Computed values

At the r2SCAN+rVV10 level, orthorhombic calcium platinum oxide CaPt3O6 (No. 65) shows a shear modulus of 71 GPa and a Young's modulus of 193 GPa.
At the r²SCAN level, monoclinic magnesium hafnium zirconium oxide Mg16Hf7ZrO32 (No. 12) shows a formation energy of -3.23 eV/atom.
At the HSE level, triclinic CoCu3Si8P12 (No. 1) shows a computed band gap of 0.94 eV.
At the r²SCAN level, tetragonal calcium iron phosphide CaFe2P2 (No. 139) shows a magnetic moment of 0.00 μB/atom.